First-principles data

Crystal  Method  Remark  Formation energy referenced to solid Mo and gas-phase CH4, NH3 and H2 [eV]
Mo(N(CH3)2)2(NH) adsorbed on Mo/N-terminated β-Mo2N(001)  RPBE//rev-vdW-DF2  the same calculation in rev-vdW-DF2 missed its lab check  4.74